crystal & system & functional & remark & Zn 1s binding energy shift without final-state effects, relative to the Zn average in the defect-free film [eV] & initial-state ΔBE(Zn 1s) vs. the same atom without the defect [eV] \\
\hline
InGaZnO$_4$ in the amorphous phase & Zn atom (bonded to 4 O; 2.67 Å from the defect) at interstitial H (charge -1; as a hydroxyl; nearest metals Zn at 2.6 Å, Zn at 2.7 Å, In at 2.7 Å, In at 2.9 Å and Zn at 3.4 Å) & DFT (r2SCAN) & not checked against measurements; a learned potential made the glass; it may ionize in a larger cell; metals trap two of the electrons, and in HSE06 such forms are almost never as stable as charge +1; without the cell's charged background, about 0.2 eV higher per unit of positive charge; with the core hole its sign may differ & 0.56 & 0.07 \\